Simulation summary

We ran rev-vdW-DF2 on the band of the bend of OH bonded to Si (mixed with the Si-O stretch of OH bonded to Si; motion of the slab's own bonds; 4 modes per cell) at the reacting site before the step La-O-H* + HfCl4 → La-O-HfCl3* + HCl (earlier: LaCp3 binds at O-H and loses Cp as CpH, then H2O replaces the grafted group's Cp with OH, releasing CpH (twice)) on α-cristobalite SiO2(101) with 4.9 single silanols per nm² (1.6 nm² cell) (remark: not checked against measurements; other bonds also changed, which the equation doesn't show) and found that its infrared intensity per cell for polarization perpendicular to the surface is 69 km/mol.
We ran r²SCAN on O-deficient site (V_O) with added H close to the a-La2O3/a-SiO2 interface (3.1 Å into the a-La2O3 from interface 1) (remark: one site in one model; a lower structure may be missing; the passivant doesn't stay bonded at the defect; includes a wider rearrangement of the stack; its depth differs with its charge; not checked against measurements) and found that its binding energy Eb referenced to an isolated H atom, positive for a bound state, with the defect charge unchanged at +2 is 1.82 eV.
We ran HSE06 on r2SCAN geometries on a Zn atom (bonded to 4 O; 3.02 Å from the defect) at two interstitial H from a split H2 (charge 0; as one H on metal and a hydroxyl; the metals nearest to either H are Zn at 1.6 Å, Zn at 2.5 Å, In at 2.6 Å, In at 2.6 Å and In at 2.8 Å) in amorphous multicomponent oxide with In, Ga and Zn cations in a mole ratio of 1:1:2 (remark: such values missed their lab check; a learned potential made the glass) and found that its nuclear quadrupole coupling constant C_Q of ⁶⁷Zn is -26.3 MHz.
We ran r2SCAN+rVV10 with HSE06 band edges on N replacing Te in sphalerite-type CdTe (under the most favourable growth conditions for the dopant, Δμ_N = -1.03 eV and Δμ_Te = -1.03 eV relative to the elemental phases) (remark: not checked against measurements) and found that its defect formation energy at the valence band maximum (q = +1) is 4.23 eV, its defect formation energy at the valence band maximum (q = -1) is 3.75 eV and its ΔHf (EF = E_VBM + Eg/2) is 2.96 eV.
When adsorbed C2H4 on the hydroxylated (001) surface of monoclinic HfO2, with 7.6 bridging OH groups per nm² (adsorbed as the whole molecule, 0.95 per square nanometre) is calculated with RPBE-D3//r2SCAN+rVV10 (remark: not checked against measurements), the adsorption energy, defined as E(adsorbate/surface) − E(surface) − E(free adsorbate) is -0.39 eV.
We ran r2SCAN ΔSCF on r2SCAN+rVV10 geometries on an Al atom (in AlBr2; bonded to 2 Br, and to 3 O of the surface) of the adsorbed product of the step O-H* + AlBr3 → O-AlBr2* + HBr on hydroxylated α-Al2O3(0001) slab carrying 15.3 bridging OH groups per square nanometer of surface (adsorption density 0.73 nm⁻²) (remark: not checked against measurements; the product may have lower forms) and found that its EB(Al 2p3/2) − EB(Al 2p3/2 of Al bonded to 3 Br in gas-phase AlBr3) is -3.64 eV, its initial-state component of the Al 2p3/2 binding energy shift with respect to Al coordinated by 3 Br atoms in gaseous AlBr3 is -2.93 eV and its Al 2p3/2 core-level shift minus its initial-state part, relative to Al bonded to 3 Br in gas-phase AlBr3 is -0.71 eV.
When an O atom (bonded to 1 In, 1 Ga and 2 Zn at 1.91 to 2.16 Å) in amorphous multicomponent oxide with In, Ga and Zn cations in a mole ratio of 1:3:2 (quenched structure 8, no defects) is calculated with r2SCAN with semicore states (remark: such values missed their lab check; a learned potential made the glass), the ¹⁷O NMR quadrupolar coupling parameter C_Q is 3.43 MHz.
We ran RPBE ΔSCF on r2SCAN+rVV10 geometries on a Cl atom (bonded to 3 Pt of the surface; one of 2 alike) of reacted Cl2 (split into 2 × Cl (on Pt)) on bare Pt(111) (coverage 0.94 per nm²) (remark: other products may be lower) and found that its Cl 2p3/2 core-level binding energy relative to EF (calibrated against one experimental peak) is 198.47 eV.
When a H interstitial defect adjacent to S replacing As in ZB GaAs (total spin moment of 0 μB in the +2 charge state and 1 μB in the +1 charge state, with a metastable structure in the +2 charge state) is calculated with DD-r2SCAN (remark: one charge is never the lowest (negative U); the pair isn't bound at some charges; such values missed their lab check), the vertical PL energy, conduction band electron captured by the defect at q = +2 is 0.28 eV and the vertical photoionisation energy for hole release from charge state +2 is 1.07 eV.
When the (2×1) O/W(110) surface (1/2 ML O in 3-fold hollows) with an additional 3.5 adsorbed Cl per nm² (cell area 1.13 nm²) is calculated with r2SCAN+rVV10, the N_broken (back bonds, per cell) is 0.
We ran HISS on a single H trapped at an O vacancy in amorphous In–Sc–O with an In:Sc cation ratio of 5:1 (mean across sites) (remark: a learned potential made the glass; not checked against measurements; in r2SCAN it would probably ionise first at some sites) and found that its minimum one-step migration barrier of H from a metal cation to a lattice oxygen, giving OH, in the +1 charge state is 1.64 eV.
When the gas-phase dissociative ionization e⁻ + HiPr-fmd → CH3CHNHCHNCH(CH3)2⁺ + CH3 + 2 e⁻ (parent molecule: N,N'-diisopropylformamidine) is calculated with CCSD(T)//ωB97X-D3(BJ), the reaction threshold energy from thermochemistry at 0 K is 9.19 eV.